{"formula": "ordered Ga0.75Al0.25P0.25As0.75", "sg": "P3m1", "case": "(0001) in-plane biaxial strain of +2%", "xc": "HSE06", "strain perpendicular to the (0001) plane [%]": -0.727}
{"formula": "ordered Sn0.25Si0.25Ge0.5", "sg": "P3m1", "case": "(0001) in-plane biaxial strain of +2%", "xc": "r2SCAN", "strain perpendicular to the (0001) plane [%]": -0.566}
{"formula": "Zr3S3Se2Te", "sg": "P3m1", "case": "-1.6% biaxial strain in the (0001) plane", "xc": "r2SCAN+D3(BJ)", "strain perpendicular to the (0001) plane [%]": 0.837}
{"formula": "Ge2Sn3", "sg": "R3m", "case": "+3% biaxial strain in the (0001) plane", "xc": "r2SCAN", "strain perpendicular to the (0001) plane [%]": -1.317}
{"formula": "MgZn2O3", "sg": "P3m1", "case": "(0001) in-plane biaxial strain of +2%", "xc": "r2SCAN", "strain perpendicular to the (0001) plane [%]": -1.479}
{"formula": "GaAl2B2N5", "sg": "R3m", "case": "-2.25% biaxial strain in the (0001) plane", "xc": "PBEsol", "strain perpendicular to the (0001) plane [%]": 0.755}
{"formula": "SnPtS2Te2", "sg": "P3m1", "case": "(0001) in-plane biaxial strain of -1%", "xc": "r2SCAN+D3(BJ)", "strain perpendicular to the (0001) plane [%]": 1.411}
{"formula": "InGa2AsSb2", "sg": "P3m1", "case": "(0001) in-plane biaxial strain of -3.6%", "xc": "r2SCAN", "strain perpendicular to the (0001) plane [%]": 1.901}
{"formula": "yttrium monoaluminate", "sg": "R-3c", "case": "(0001) in-plane biaxial strain of +2.4%", "xc": "HSE06", "strain perpendicular to the (0001) plane [%]": -1.093}
{"formula": "NiAs-type magnesium selenide", "case": "(0001) in-plane biaxial strain of +1.5%", "xc": "r2SCAN", "strain perpendicular to the (0001) plane [%]": -0.533}
{"formula": "Zr3S2Se4", "sg": "P-3m1", "case": "(0001) in-plane biaxial strain of +1%", "xc": "r2SCAN+D3(BJ)", "strain perpendicular to the (0001) plane [%]": -0.467}
{"formula": "ordered Sn0.75Ge0.25S0.5Se1.5", "sg": "P3m1", "case": "(0001) in-plane biaxial strain of +1.6%", "xc": "r2SCAN+D3(BJ)", "strain perpendicular to the (0001) plane [%]": -1.407}
{"formula": "Co2AlGe2", "sg": "P-3m1", "case": "-2% biaxial strain in the (0001) plane", "xc": "r2SCAN", "strain perpendicular to the (0001) plane [%]": 1.224}
{"formula": "Mo2Si3C5", "sg": "R3m", "case": "(0001) in-plane biaxial strain of +1%", "xc": "r2SCAN", "strain perpendicular to the (0001) plane [%]": -0.553}
{"formula": "delafossite LaCuO2", "case": "(0001) in-plane biaxial strain of +1.2%", "xc": "HSE06", "strain perpendicular to the (0001) plane [%]": -0.856}
{"formula": "In3AlSe6", "sg": "R3", "case": "+0.75% biaxial strain in the (0001) plane", "xc": "r2SCAN", "strain perpendicular to the (0001) plane [%]": -0.589}
{"formula": "Al6N5P", "sg": "P31m", "case": "(0001) in-plane biaxial strain of -1.2%", "xc": "r2SCAN", "strain perpendicular to the (0001) plane [%]": 0.644}
{"formula": "HfTiS4", "sg": "P-3m1", "case": "+3.6% biaxial strain in the (0001) plane", "xc": "r2SCAN+D3(BJ)", "strain perpendicular to the (0001) plane [%]": -1.683}
{"formula": "SnSi2Ge3", "sg": "P3m1", "case": "-1% biaxial strain in the (0001) plane", "xc": "PBEsol", "strain perpendicular to the (0001) plane [%]": 0.500}
{"formula": "ScGa2AlN4", "sg": "P3m1", "case": "-1.5% biaxial strain in the (0001) plane", "xc": "r2SCAN", "strain perpendicular to the (0001) plane [%]": 0.989}
{"formula": "ordered Sc0.5Al0.5N", "sg": "P3m1", "case": "(0001) in-plane biaxial strain of -0.8%", "xc": "r2SCAN", "strain perpendicular to the (0001) plane [%]": 0.832}
{"formula": "Rh3Ag2Sb", "sg": "P-3m1", "case": "(0001) in-plane biaxial strain of +1.2%", "xc": "r2SCAN", "strain perpendicular to the (0001) plane [%]": -0.807}
{"formula": "Mg2ZnAs2", "sg": "P3m1", "case": "(0001) in-plane biaxial strain of -1.5%", "xc": "r2SCAN", "strain perpendicular to the (0001) plane [%]": 0.885}
{"formula": "ordered Ge0.5Si3.5C", "sg": "R3m", "case": "(0001) in-plane biaxial strain of -2%", "xc": "PBEsol", "strain perpendicular to the (0001) plane [%]": 1.164}
{"formula": "wurtzite indium monoantimonide", "sg": "P63mc", "case": "(0001) in-plane biaxial strain of -4.5%", "xc": "r2SCAN", "strain perpendicular to the (0001) plane [%]": 2.514}
{"formula": "Mg4ZnO5", "sg": "R-3m", "case": "-0.8% biaxial strain in the (0001) plane", "xc": "r2SCAN", "strain perpendicular to the (0001) plane [%]": 0.350}
{"formula": "ordered Ga0.8Al0.2P0.4As0.6", "sg": "R3m", "case": "(0001) in-plane biaxial strain of -3%", "xc": "HSE06", "strain perpendicular to the (0001) plane [%]": 1.415}
{"formula": "Zr2N2Se", "sg": "P63/mmc", "case": "(0001) in-plane biaxial strain of +0.5%", "xc": "HSE06", "strain perpendicular to the (0001) plane [%]": -0.354}
{"formula": "Sc2GeSb2Te7", "sg": "P-3m1", "case": "(0001) in-plane biaxial strain of -1%", "xc": "r2SCAN+rVV10", "strain perpendicular to the (0001) plane [%]": 0.754}
{"formula": "La3FeBi", "sg": "R3m", "case": "(0001) in-plane biaxial strain of -1%", "xc": "r2SCAN", "strain perpendicular to the (0001) plane [%]": 0.620}
{"formula": "B8 aluminium arsenide", "case": "(0001) in-plane biaxial strain of -1.2%", "xc": "r2SCAN", "strain perpendicular to the (0001) plane [%]": 1.062}
{"formula": "InGa5P5Sb", "sg": "P3m1", "case": "(0001) in-plane biaxial strain of +2.4%", "xc": "r2SCAN", "strain perpendicular to the (0001) plane [%]": -0.863}